Computed values

Task: estimate the r2SCAN result for tetragonal V2Co5GaB2 in P4/mbm, no. 127.
Answer: cell volume per atom 10.1 A^3/atom

Q: What does r2SCAN+rVV10 give for triclinic C10H11NO4 in P-1, no. 2?
A: The ΔHf is -0.37 eV/atom.

Task: estimate the r2SCAN+rVV10 result for Tl3Bi2CrSe6 in C2/m.
Answer: ΔHf -0.55 eV/atom

Q: What does r2SCAN give for cubic Np3As4 in I-43d, no. 220?
A: The absolute local spin moment on Np including SOC is 3.22 Bohr magnetons.